[RPBE//r²SCAN+rVV10] (101) surface of α-cristobalite SiO₂ with a single-silanol density of 4.9 nm⁻², etch step (*O)3SnF + HCl(g) → (*O)2SnClF···*OH (HCl adding across the Sn-O back bond; Sn in place of the reacting Si atom), in-plane cell area of 1.63 nm² (remark: not checked against measurements): E_ads = E(surface + reactant) − E(surface) − E(reactant) = -0.13 eV, product energy relative to the separated reactants = -0.53 eV, product energy relative to the separated reactants at the best site found = -0.71 eV
[r²SCAN+rVV10] Si(110) surface with all other surface sites capped by H, reaction In(CH3)3(g) → In(CH3)2* + CH3* (dissociative adsorption) at two bonded surface atoms (bare Si and bare Si), surface supercell of 1.25 nm² (remark: not checked against measurements): adsorption energy before reaction, E(adsorbed) − E(separated) = -0.83 eV, reaction energy from separated reactants to product = -3.27 eV